Calculated properties

Crystal, Symmetry, Theory, Mean imaginary part of the interband dielectric function from 800 to 2500 nm
ZrIrGa, "P-62m, hexagonal", r²SCAN, 27
Ba4Ta3VO12, "Im-3m, cubic", r²SCAN+U, 0.61
Ti4Mn5Al, "P4/mmm, tetragonal", r²SCAN, 41
Y4SnSb2Se, "P2/m, monoclinic", r²SCAN+rVV10, 15
DyGa2, "P6/mmm, hexagonal", r²SCAN, 9.9
LaScGe2, "Pnma, orthorhombic", r²SCAN, 23
RhPt6Zn, P4/mmm, r²SCAN, 61
Na2Pd3Si, "R-3m, rhombohedral", r²SCAN, 16
Y4Zn2GaAl, "R-3m, rhombohedral", r²SCAN, 20
Pu2RuAg, P4/mmm, r²SCAN, 41
Zr2AlSi3, "Amm2, orthorhombic", r²SCAN, 27
Y4Ni3Ga16, "P4/mmm, tetragonal", r²SCAN, 46
MnPdTe2, "R3m, rhombohedral", r²SCAN+rVV10, 20
Ag6Au5Sb, "C2/m, monoclinic", r²SCAN, 52
La2Rh2Zn, "C2/c, monoclinic", r²SCAN, 33
GaNb2Te4, "C2/m, monoclinic", r²SCAN+rVV10, 14